When CsRbMgMnF6 in Pmmm is calculated with HSE06 hybrid DFT (remark: doubtful: it includes the strain energy of another functional's geometry), the energy relative to the composition-weighted average of Rb₂MgMnF₆ and Cs₂MgMnF₆ in their P4/mmm forms is 1.617 meV atom⁻¹.